Formula & Space group & Case & Theory & Remark & Result \\
\hline
GaInZnO$_{4}$ & R3m, rhombohedral & tungsten substitutional on indium (WIn), ordered model, charge +3, no free-carrier scattering, 1e20 defects/cm³ & r2SCAN + T-matrix and Boltzmann transport & this method missed its lab check on dopants that give free carriers; the defect's scattering is probably a little low; the change in the bonds probably reaches beyond the atoms calculated; the real, disordered material conducts heat much less well & average inverse phonon lifetime due to defects at 1.5 THz 49 ns⁻¹ \\
β-Si3N4 & P63/m & interstitial Zn, neutral, 1e20 defects/cm³ & PBEsol (partly with r2SCAN force constants) + T-matrix and Boltzmann transport & the same calculation in r2SCAN missed its lab check; this method makes the pure crystal's conductivity far too high; rough, as an atom is too loosely held to be harmonic & average inverse phonon lifetime due to defects at 2 THz 1.8 ns⁻¹; average inverse phonon lifetime due to defects at 3 THz 20 ns⁻¹; average inverse phonon lifetime due to defects at 4 THz 43 ns⁻¹; average inverse phonon lifetime due to defects at 6 THz 57 ns⁻¹; average inverse phonon lifetime due to defects at 8 THz 85 ns⁻¹; average inverse phonon lifetime due to defects at 12 THz 110 ns⁻¹ \\
monoclinic HfO$_{2}$ & - & nickel substitutional on hafnium (NiHf), charge -2, 2 unpaired electrons, no free-carrier scattering, 1e20 defects/cm³ & r2SCAN + T-matrix and Boltzmann transport & this method missed its lab check on dopants that give free carriers; the defect's scattering is probably a little low; leaves out scattering by the defect's spin or reorientation; the host's anharmonic force constants fit less well than usual & average inverse phonon lifetime due to defects at 1.5 THz 4.1 ns⁻¹; average inverse phonon lifetime due to defects at 2 THz 14 ns⁻¹; average inverse phonon lifetime due to defects at 3 THz 58 ns⁻¹; average inverse phonon lifetime due to defects at 4 THz 68 ns⁻¹; average inverse phonon lifetime due to defects at 6 THz 61 ns⁻¹; average inverse phonon lifetime due to defects at 8 THz 81 ns⁻¹ \\
corundum-type Ga$_{2}$O$_{3}$ & - & boron substitutional on gallium (BGa), charge +4, B relaxed off the site, no free-carrier scattering, 1e20 defects/cm³ & PBEsol (partly with r2SCAN force constants) + T-matrix and Boltzmann transport & the same calculation in r2SCAN missed its lab check on dopants that give free carriers; the defect's scattering is probably a little low; rough, as an atom is too loosely held to be harmonic & average inverse phonon lifetime due to defects at 1.5 THz 330 ns⁻¹; average inverse phonon lifetime due to defects at 2 THz 230 ns⁻¹; average inverse phonon lifetime due to defects at 3 THz 190 ns⁻¹; average inverse phonon lifetime due to defects at 4 THz 160 ns⁻¹; average inverse phonon lifetime due to defects at 6 THz 190 ns⁻¹; average inverse phonon lifetime due to defects at 8 THz 190 ns⁻¹ \\
wurtzite ZnO & - & lead substitutional on zinc (PbZn), neutral, 1e20 defects/cm³ & PBEsol (partly with r2SCAN force constants) + T-matrix and Boltzmann transport & the same calculation in r2SCAN missed its lab check & average inverse phonon lifetime due to defects at 1.5 THz 180 ns⁻¹; average inverse phonon lifetime due to defects at 2 THz 42 ns⁻¹; average inverse phonon lifetime due to defects at 3 THz 48 ns⁻¹; average inverse phonon lifetime due to defects at 4 THz 45 ns⁻¹ \\
rutile GeO2 & P42/mnm & vacancy on O's site, neutral, 1e20 defects/cm³ & r2SCAN + T-matrix and Boltzmann transport & this method missed its lab check; a lower structure may have been missed; this charge state may not be the stable one & average inverse phonon lifetime due to defects at 1.5 THz 1.4 ns⁻¹; average inverse phonon lifetime due to defects at 2 THz 6.1 ns⁻¹; average inverse phonon lifetime due to defects at 3 THz 140 ns⁻¹; average inverse phonon lifetime due to defects at 4 THz 92 ns⁻¹; average inverse phonon lifetime due to defects at 6 THz 65 ns⁻¹; average inverse phonon lifetime due to defects at 8 THz 59 ns⁻¹ \\
zinc-blende ZnTe & - & interstitial hydrogen atom (H$_{i}$), charge -1, no free-carrier scattering, 1e20 defects/cm³ & PBEsol (partly with r2SCAN force constants) + T-matrix and Boltzmann transport & the same calculation in r2SCAN missed its lab check on dopants that give free carriers; the defect's scattering is probably a little low; rough, as an atom is too loosely held to be harmonic & average inverse phonon lifetime due to defects at 0.5 THz 1.5 ns⁻¹; average inverse phonon lifetime due to defects at 1 THz 9.1 ns⁻¹; average inverse phonon lifetime due to defects at 1.5 THz 52 ns⁻¹; average inverse phonon lifetime due to defects at 2 THz 59 ns⁻¹ \\
MgO & Fm$\bar{3}$m, cubic & interstitial zinc atom (Zn$_{i}$), neutral, 1e20 defects/cm³ & HSE06 (partly with r2SCAN force constants) + T-matrix and Boltzmann transport & the same calculation in r2SCAN missed its lab check & average inverse phonon lifetime due to defects at 2 THz 8.7 ns⁻¹; average inverse phonon lifetime due to defects at 3 THz 420 ns⁻¹; average inverse phonon lifetime due to defects at 4 THz 180 ns⁻¹; average inverse phonon lifetime due to defects at 6 THz 300 ns⁻¹; average inverse phonon lifetime due to defects at 8 THz 290 ns⁻¹; average inverse phonon lifetime due to defects at 12 THz 310 ns⁻¹ \\